At the r²SCAN+rVV10 shifted to the HSE06 gap level, Cs₃Na₂PuCl₉ (cesium sodium plutonium chloride) [P3̄m1, #164] shows a calculated onset energy in excess of the band gap Eg of 0.62 eV, a photon energy at which the direct absorption coefficient reaches 10 μm⁻¹ of 3.56 eV, a direct optical absorption coefficient α at λ = 589 nm of 0.72 per μm and a theoretical maximum power conversion efficiency of a 0.5 μm thick solar cell from direct absorption of 14.8 %.

At the r2SCAN level, Fe2Co3Ir2 [C2/m] shows a DOS at EF with SOC of 0.81 per eV per atom and a cohesive energy including spin-orbit coupling of 5.13 eV per atom.

At the r²SCAN+rVV10 level, Ba₂NpS₆ (barium neptunium sulfide) [P4₂/nmc, #137] shows an effective mass of electrons in the (001) plane of 2.3 m₀.

At the r2SCAN level, MoMnB₃ (molybdenum manganese boride) [Cmcm, #63] shows a mean atomic volume of 9 Å^3/atom.